r²SCAN+U gives Li2CrSnF6 [No. 1] an electron density of states mass of 2.4 m_e, an effective density of conduction states at 300 K of 9.5e+19 per cm³, a distance to the next conduction band of its spin of 0.19 eV, a hole density of states mass of 24 m_e, an effective density of valence states at 300 K of 3e+21 per cm³ and a distance to the next valence band of its spin of 0.45 eV.
r2SCAN meta-GGA predicts that CsVF6 (cesium hexafluorovanadate(V)) [No. 166] has an electron density of states mass of 20 m_e, an effective density of conduction states at 300 K of 2.2e+21 per cm³, a distance to the next conduction band of 0.00 eV, a hole mass of 7.8 m_e, a hole density of states mass of 13 m_e and an effective density of valence states at 300 K of 1.1e+21 per cm³.
r2SCAN meta-GGA predicts that Cs4KAg3F12 [No. 139] has an electron density of states mass of 3.5 m_e, an effective density of conduction states at 300 K of 1.6e+20 per cm³, a distance to the next conduction band of its spin of 0.07 eV, a hole mass of 2.2 m_e, a hole density of states mass of 5.2 m_e and an effective density of valence states at 300 K of 3e+20 per cm³.
r²SCAN+rVV10 predicts that Cs3CaPb2Cl9 [No. 164] has an electron density of states mass of 0.71 m_e, an effective density of conduction states at 300 K of 1.5e+19 per cm³, a distance to the next conduction band of 0.08 eV, a hole mass of 0.81 m_e, a hole density of states mass of 0.75 m_e and an effective density of valence states at 300 K of 1.6e+19 per cm³.